Computed values

| formula | case | functional | remark | result |
|---|---|---|---|---|
| amorphous oxide with a metal composition of In:Ga:Zn = 2:1:2 | O atom (bonded to 2 Ga and 2 Zn; 3.55 Å from the defect) at an O vacancy holding one H (charge -1; as H on metal; the missing O was bonded to 1 In, 1 Ga and 1 Zn; nearest metals Ga at 1.8 Å, Zn at 1.9 Å, Zn at 2.5 Å, In at 2.7 Å and Ga at 3.6 Å) | LAK on r²SCAN geometries | such values missed their lab check; a learned potential made the glass; it may ionize in a larger cell; metals trap two of the electrons, and in HSE06 such forms are almost never as stable as charge +1; the sign means little, as η is near 1 | ¹⁷O quadrupole coupling C_Q (eQV_zz/h) 2.30 MHz |
| amorphous oxide of Ga and Zn in the atomic ratio 5:1 | O atom (bonded to 3 Ga; 1.57 Å from the defect) at interstitial H (charge +1; as a hydroxyl; nearest metals Ga at 2.5 Å, Ga at 2.6 Å, Ga at 2.6 Å, Ga at 2.7 Å and Ga at 3.3 Å) | LAK on r²SCAN geometries | such values missed their lab check; a learned potential made the glass; includes a lasting rearrangement of the glass | ¹⁷O quadrupole coupling C_Q (eQV_zz/h) -2.91 MHz |
| amorphous In-Ga-Zn oxide (In:Ga:Zn = 2:3:1) | O atom (bonded to 1 In and 2 Ga; 2.91 Å from the defect) at an O vacancy (charge +2; the missing O was bonded to 1 In and 2 Ga; nearest metals Ga at 1.9 Å, Ga at 2.3 Å, In at 2.5 Å, In at 3.0 Å and Ga at 3.2 Å) | r2SCAN | such values missed their lab check; a learned potential made the glass | ¹⁷O quadrupole coupling C_Q (eQV_zz/h) 5.05 MHz; EFG asymmetry parameter η 0.80 |
| amorphous oxide with a metal composition of In:Ga:Zn = 1:1:4 | O atom (bonded to 1 Ga and 3 Zn at 1.88 to 2.40 Å), non-defective cell, melt-quench realization 5 | r2SCAN | such values missed their lab check; a learned potential made the glass | ¹⁷O quadrupole coupling C_Q (eQV_zz/h) 3.68 MHz; EFG asymmetry parameter η 0.79 |
| amorphous In-Ga oxide (In:Ga = 1:5) | O atom (bonded to 1 In and 2 Ga; 3.69 Å from the defect) at interstitial H (charge -1; as a hydroxyl; nearest metals Ga at 2.3 Å, Ga at 2.8 Å, Ga at 2.8 Å, Ga at 2.8 Å and Ga at 3.2 Å) | LAK on r²SCAN geometries | such values missed their lab check; a learned potential made the glass; the structure isn't a minimum in HSE06; metals trap two of the electrons, and in HSE06 such forms are almost never as stable as charge +1 | ¹⁷O quadrupole coupling C_Q (eQV_zz/h) 4.46 MHz |
| amorphous oxide with a metal composition of In:Ga:Zn = 2:1:3 | O atom (bonded to 2 In and 2 Zn; 3.87 Å from the defect) at interstitial H (charge -1; as H on metal; nearest metals In at 1.9 Å, In at 2.5 Å, In at 2.5 Å, Zn at 2.5 Å and Ga at 2.7 Å) | LAK on r²SCAN geometries | such values missed their lab check; a learned potential made the glass; usually not the lowest form at this charge | ¹⁷O quadrupole coupling C_Q (eQV_zz/h) -2.93 MHz |
| amorphous Ga-Zn oxide (Ga:Zn = 2:1) | O atom (bonded to 2 Ga and 1 Zn; 3.53 Å from the defect) at interstitial H (charge -1; as a hydroxyl; nearest metals Ga at 2.4 Å, Zn at 2.4 Å, Zn at 2.5 Å, Ga at 3.0 Å and Ga at 3.4 Å) | r2SCAN | such values missed their lab check; a learned potential made the glass; metals trap two of the electrons; includes a lasting rearrangement of the glass | ¹⁷O quadrupole coupling C_Q (eQV_zz/h) 6.15 MHz; EFG asymmetry parameter η 0.22 |
| amorphous oxide with a metal composition of In:Ga:Zn = 1:3:2 | O atom (bonded to 1 In, 1 Ga and 2 Zn; 3.85 Å from the defect) at interstitial H (charge -1; as a hydroxyl; nearest metals Ga at 2.3 Å, Zn at 2.5 Å, Zn at 3.0 Å, In at 3.2 Å and Zn at 3.4 Å) | r2SCAN | such values missed their lab check; a learned potential made the glass; metals trap two of the electrons, and in HSE06 such forms are almost never as stable as charge +1 | ¹⁷O quadrupole coupling C_Q (eQV_zz/h) 3.84 MHz; EFG asymmetry parameter η 0.89 |
| amorphous oxide of In and Ga in the atomic ratio 3:1 | O atom (neighbours In at 2.10 Å (which has 5 O), In at 2.18 Å (5 O), In at 2.35 Å (5 O), In at 2.38 Å (5 O); 2.6 Å from the defect) at an O vacancy holding two H (charge 0; as two H on metals; the missing O was bonded to 4 In; nearest metals In at 2.2 Å, In at 2.2 Å, In at 2.2 Å, In at 2.4 Å and In at 3.7 Å) | LAK on r²SCAN geometries | such values missed their lab check; a learned potential made the glass | ¹⁷O quadrupole coupling C_Q (eQV_zz/h) -1.62 MHz; EFG asymmetry parameter η 0.33 |
| amorphous oxide of In and Ga in the atomic ratio 1:2 | O atom (bonded to 1 In and 2 Ga; 3.38 Å from the defect) at interstitial H (charge -1; as H on metal; nearest metals In at 1.8 Å, In at 1.9 Å, Ga at 2.6 Å, Ga at 3.0 Å and Ga at 3.1 Å) | LAK on r²SCAN geometries | such values missed their lab check; a learned potential made the glass; usually not the lowest form at this charge; includes a lasting rearrangement of the glass | ¹⁷O quadrupole coupling C_Q (eQV_zz/h) 4.77 MHz |
| amorphous oxide with a metal composition of In:Ga:Zn = 4:1:1 | O atom (bonded to 3 In and 1 Ga; 3.29 Å from the defect) at an O vacancy holding one H (charge +1; as H on metal; the missing O was bonded to 3 In and 1 Zn; nearest metals In at 2.2 Å, In at 2.3 Å, Zn at 2.5 Å, In at 2.6 Å and Ga at 3.3 Å) | HSE06 on r²SCAN geometries | such values missed their lab check; a learned potential made the glass; the sign means little, as η is near 1 | ¹⁷O quadrupole coupling C_Q (eQV_zz/h) 2.18 MHz |
| amorphous oxide with a metal composition of In:Ga:Zn = 2:1:1 | O atom (bonded to 4 In at 2.14 to 2.38 Å), non-defective cell, melt-quench realization 8 | r2SCAN | such values missed their lab check; a learned potential made the glass | ¹⁷O quadrupole coupling C_Q (eQV_zz/h) 2.85 MHz; EFG asymmetry parameter η 0.74 |
| amorphous In-Ga oxide (In:Ga = 1:1) | O atom (bonded to 3 Ga; 3.03 Å from the defect) at an O vacancy (charge 0; the missing O was bonded to 3 Ga; nearest metals Ga at 1.5 Å, Ga at 1.6 Å, Ga at 2.4 Å, In at 3.4 Å and Ga at 3.4 Å) | LAK on r²SCAN geometries | such values missed their lab check; a learned potential made the glass | ¹⁷O quadrupole coupling C_Q (eQV_zz/h) 4.93 MHz |
| non-crystalline Ga2O3 | O atom (bonded to 3 Ga; 3.33 Å from the defect) at interstitial H (charge -1; as a hydroxyl; nearest metals Ga at 2.5 Å, Ga at 2.6 Å, Ga at 2.9 Å, Ga at 3.2 Å and Ga at 3.2 Å) | r2SCAN | such values missed their lab check; a learned potential made the glass; it may ionize in a larger cell; metals trap two of the electrons | ¹⁷O quadrupole coupling C_Q (eQV_zz/h) 5.12 MHz; EFG asymmetry parameter η 0.17 |
| amorphous Ga-Zn oxide (Ga:Zn = 1:2) | O atom (bonded to 2 Ga and 1 Zn; 2.95 Å from the defect) at an O vacancy with one H 4.0 Å away (charge -1; as H on metal; the missing O was bonded to 1 Ga and 2 Zn; the metals nearest to the vacant site are Zn at 1.4 Å, Zn at 1.7 Å, Ga at 2.1 Å, Ga at 3.1 Å and Zn at 3.2 Å) | HSE06 on r²SCAN geometries | such values missed their lab check; a learned potential made the glass; metals trap two of the electrons, and in HSE06 such forms are almost never as stable as charge +1; the sign means little, as η is near 1 | ¹⁷O quadrupole coupling C_Q (eQV_zz/h) -4.59 MHz |
| amorphous oxide of Ga and Zn in the atomic ratio 1:1 | O atom (bonded to 2 Ga and 1 Zn; 3.97 Å from the defect) at an O vacancy (charge +2; the missing O was bonded to 3 Ga; nearest metals Ga at 1.8 Å, Ga at 1.8 Å, Ga at 2.3 Å, Zn at 3.3 Å and Zn at 3.4 Å) | LAK on r²SCAN geometries | such values missed their lab check; a learned potential made the glass; includes a lasting rearrangement of the glass | ¹⁷O quadrupole coupling C_Q (eQV_zz/h) 4.13 MHz |